Computed values

| formula | theory | remark | result |
|---|---|---|---|
| a Σ11(113) grain boundary in Ir with Si for its tight atom | HSE06 (our DFT code, on a learned potential's structure, mesh ang: 24) | - | GB segregation energy E_seg per defect -0.17 eV |
| substitutional P on Si site 7 of plane 4, with 4 Si nearest neighbors, in wide sample 5 of an amorphous Ti0.50Si0.50 contact to Si | HSE06+SOC | - | segregation energy ΔE_seg vs. bulk -0.5 eV; ΦBn shift -0.521 eV |
| Be hopping along O-Si⁴⁺-O in amorphous SiO2, model B (around 80: Si-O-Si 134° and 145°) | DFT-HSE06 | - | energy of formation relative to the atom in the silicon crystal 0.35 eV |
| magnesium jump along the O–Sn–O linkage, where tin replaces Si⁴⁺, around site 20 in model A of the Si(110)–SiO2 interface (Si–O–Si bond angles 139° and 135°) | r2SCAN (VASP, on a learned potential's structure, repeats: 2x1x1, spin orbit: False) | - | energy of formation relative to the atom in the silicon crystal -5.72 eV |
| arsenic migrating along Si⁰-Sn-O at the tin-substituted Si²⁺ site of the interface between (001)-oriented silicon and SiO2 (structure A, entry no. 32, 2.36 Å Si-Si bond, 142° Si-O-Si angle) | HSE06 (CP2K, on relaxed structures, mesh: 1, relaxer: hse06) | - | energy of formation relative to the atom in the silicon crystal 0.23 eV |
| atomic oxygen on an Os monolayer on Rh/Os(0001) at a strain of +4% | HSE06 (our DFT code, free layers: 2, k points: 12, layers: 4) | - | adsorption energy of oxygen at a coverage of 1/4 ML -3.34 eV; ΔWF at 1/4 ML coverage -0.08 eV |
| Ga_Si at the a-Ti0.50(Si,Ge)0.50/Si0.5Ge0.5 contact (sample 3, plane 3, site 1, neighbours: 2 Ge, 2 Si) | r2SCAN (VASP, relaxed, cells: 2) | - | segregation energy ΔE_seg vs. bulk -0.45 eV; ΦBn shift 0.238 eV; volume change on adding the dopant -3.66 Å3 |
| Mo Σ11(332) grain boundary with S at interstitial site 1 | DFT-r2SCAN | - | excess volume 0.684 Å; area-specific resistance 1.217 fΩ m² |
| oxygen on a monolayer of Tc on Ag(111) | HSE06 (our DFT code, free layers: 2, k points: 12, layers: 4) | - | adsorption energy of oxygen at a coverage of 1/4 ML -4.87 eV; ΔWF at 1/4 ML coverage -0.67 eV |
| As migration along Si²⁺-O-Si⁴⁺ at the Si(001)/SiO2 interface in charge state +1 (model B, across site 29, Si-O-Si angle 160°) | DFT-HSE06 | - | net energy change on hopping 0.150 eV |
| O on Pt(111) exposed to 1000 L O2 at 450 K | the mean of r2SCAN and BEEF-vdW | a saddle wasn't confirmed | differential adsorption energy ΔE_diff of the last O adatoms -1.08 eV; average adsorption energy per O atom -1.07 eV |
| Σ19(116) GB of W decorated with B in interstice 2 | HSE06 (our DFT code, on a learned potential's structure, mesh ang: 32) | - | GB segregation energy E_seg per defect -4.10 eV; grain boundary excess energy 0.87 J m-2 |